First-principles data

Compound & Symmetry & Case & Theory & Remark & Result & measured \\
\hline
cubic Hf$_{2}$Ru$_{6}$B & Fm$\bar{3}$m, No. 225 & C incorporated on the B sublattice (C$_{B}$), site fraction 1/4 & r²SCAN+D3(BJ)-ATM & - & ΔE$_{sub}$ 0.28 eV & - \\
NbVMoAl & Ama2 & - & DFT-PBEsol & - & volume 15.1 Å³ per atom & - \\
trigonal ordered NbWSe$_{0.5}$Te$_{3.5}$ & P3m1, No. 156 & - & r²SCAN+rVV10 & - & unit-cell edge length a 3.588 angstrom; lattice parameter c 27.93 angstrom & - \\
orthorhombic CaIrGa$_{4}$ & Pmma, No. 51 & Hg incorporated on the Ga sublattice (Hg$_{Ga}$) (next to 2 Ca, 8 Ga and 2 Ir), site fraction 1/16 & vdW-DF & - & mean density of states in a window of roughly ±0.4 eV centred on E$_{F}$ 0.302 states/eV per atom & - \\
cubic CaZrF$_{6}$ & - & - & PET-OMAD-S+D3(BJ) (machine-learned potential) & - & volume 19.0 Å³ per atom & - \\
monoclinic ordered Ba$_{2}$AuS$_{2}$Br$_{0.5}$Cl$_{0.5}$ & P2/m, No. 10 & - & DFT-PBEsol & doubtful: the cells may differ in a second way, such as a distortion that only some of them made, so their differences needn't come from the stated change & electron effective mass m* 1.49 m_e & - \\
rhombohedral Sc$_{4}$In$_{3}$N$_{7}$ & R3, No. 146 & - & DFT-PBEsol & - & ⟨ε$_{∞}$⟩ 9.397; direction-averaged n(0) 3.065 & - \\
ScCu8Sn3 & P3m1 & neutral Cu vacancy (site 4 of 4), 36-atom cell, from the pure elements & DFT-PBEsol & - & defect formation energy 0.81 eV & - \\
monoclinic CsHgBrICl & P2$_{1}$/m, No. 11 & - & DFT-PBEsol & - & K$_{0}$ 6 GPa & - \\
trigonal AgCu$_{3}$Al$_{6}$ & P3m1, No. 156 & Hg incorporated on the Al sublattice (Hg$_{Al}$) (site 2 of 6), site fraction 1/18 & DFT-HSE06 & - & ΔE$_{sub}$ 0.21 eV & - \\
orthorhombic Ti$_{5}$NbAl$_{6}$ & Immm, No. 71 & - & PET-OMat-S (machine-learned potential) & - & volume 16.3 Å³ per atom & - \\
tetragonal RhAg$_{3}$Zn$_{4}$ & P4/mmm, No. 123 & (110) surface, 4.3 Å thin film & HISS & doubtful: it includes the strain energy of another functional's geometry & surface energy σ 1.13 J/m² & - \\
LuHCl & - & neutral H vacancy defect (Vac$_{H}$) in a sheet, 24-atom cell, chemical potentials of the pure elements & DFT-r2SCAN & - & defect formation energy 0.82 eV & - \\
orthorhombic In$_{2}$TiO$_{3}$ & Pnma, No. 62 & (100) surface, 17.9 Å thin film & vdW-DF-cx & - & computed VBM–CBM gap 1.19 eV & - \\
Mg2BN2Br & - & (010) film, about 10 Å thick, with Ga for the outermost B & DFT-PBEsol & - & average nearest-neighbor distance 1.837 angstrom; out-of-plane distance between the outermost atoms 8.611 angstrom; substituent–host NN distance in the slab 1.733 angstrom & - \\
reidite (ZrSiO$_{4}$) & - & In incorporated on the Si sublattice (In$_{Si}$), site fraction 1/10 & DFT-HSE06 & - & computed maximum gap around the Fermi energy 5.590 eV; computed energy of the lowest unoccupied state relative to the highest occupied state 0.058 eV; M$_{tot}$ per cell 1 μ_B; highest spin magnetic moment among all atomic sites 0.123 μ_B & undoped ZrSiO4 (body-centred tetragonal, I41/amd): band gap 6.5 eV (approximate) \\
ilmenite MgTiO$_{3}$ & - & (10$\bar{1}$1) surface, 4.2 Å thin film & DFT-HSE06 & - & average nearest-neighbor distance 1.873 angstrom; slab thickness d between the centres of the outermost atoms 2.835 angstrom; minimum atomic pair distance r$_{min}$ 1.834 angstrom & - \\
tetragonal Sr$_{2}$ScO$_{3}$Cl & P4/nmm, No. 129 & (100) surface, 10.2 Å thin film & vdW-DF2 & - & computed VBM–CBM gap 2.90 eV & - \\
TiTaMo2 & P4/mmm & Sc substituting for Ta, 1 in 8 & DFT-PBEsol & - & mean density of states in a window of roughly ±0.4 eV centred on E$_{F}$ 1.232 states/eV per atom & - \\
YNb2Al4 & I4/mmm & W substituting for Nb, 1 in 8 & PET-OMAD-S (machine-learned potential) & - & ΔE$_{sub}$ 0.53 eV & - \\
trigonal ordered Cd$_{0.625}$Zn$_{0.375}$S$_{0.875}$Se$_{0.125}$ & P3m1, No. 156 & P incorporated on the S sublattice (P$_{S}$) (site 5 of 7), site fraction 1/21 & DFT-PBEsol & doubtful & M$_{tot}$ per cell 0.389 μ_B; highest spin magnetic moment among all atomic sites 0.073 μ_B & - \\
trigonal Hf$_{6}$PtTe$_{2}$ & P31m, No. 157 & neutral antisite Hf on the Te sublattice (Hf$_{Te}$), 27 atoms/cell & DFT-r2SCAN & - & mean outward NN displacement Δr around the defect -0.009 angstrom; maximum host-atom displacement Δr$_{max}$ 0.262 angstrom & - \\
orthorhombic ordered InSe$_{0.5}$S$_{0.5}$ & Imm2, No. 44 & 2D sheet, 2L & rVV10 & - & electron affinity χ 5.05 eV & - \\
trigonal ordered Zr$_{0.5}$Ti$_{0.5}$N & P$\bar{3}$m1, No. 164 & neutral Zr vacancy defect (Vac$_{Zr}$) (site 1 of 2), 48 atoms/cell & DFT-HSE06 & - & mean density of states in a window of roughly ±0.4 eV centred on E$_{F}$ 0.285 states/eV per atom & - \\